Calculated properties

When a complex of a missing As atom and a Ga antisite on the As site in zinc-blende gallium(III) arsenide (charge +2, spin 1/2, about Cs symmetry, nucleus: As with 4 Ga at 2.43 to 2.46 Å, 4.02 Å from the atom with the most spin, mean of 2 alike) is calculated with HSE06 hybrid DFT (remark: probably depends on the cell's size; the isotropic part lacks core polarization; in a test radical the isotropic part was over 25% off the all-electron value), the ⁷⁵As hyperfine principal component A_1 (ordered by increasing magnitude) is -3.74 MHz, the ⁷⁵As principal hyperfine coupling constant of intermediate magnitude is -6.11 MHz and the arsenic-75 hyperfine tensor eigenvalue with the largest absolute value is 23.1 MHz.